Computed values

We ran DFT-r2SCAN on MgNiRh2C (P4/mmm) and found that its nearest-neighbour Ni–C distance is 1.88 Å, its nearest-neighbour Rh–C distance is 2.02 Å and its nearest-neighbour Mg–Rh distance is 2.76 Å. When Au2S (P4/nmm) is calculated with r2SCAN+rVV10, the real part ε<sub>1</sub> of the complex permittivity for 633 nm light is 8.8 and the Im(ε) at 633 nm is 7.8. We ran DFT-r2SCAN on AlCu<sub>2</sub>RhSc<sub>4</sub> (R-3m) and found that its real part ε<sub>1</sub> of the complex permittivity for 633 nm light is -1.6 and its Im(ε) at 633 nm is 13. When AgBi2F8 (C2/m) is calculated with r2SCAN shifted to the HSE06 gap, the long-wavelength refractive index is 1.99, the ion-clamped dielectric constant is 3.96, the index of refraction at 589 nm is 2.09, the birefringence in the long-wavelength limit is 0.497, the Δn(589 nm) is 0.677 and the direct absorption edge (α = 1 μm⁻¹) is 1.92 eV.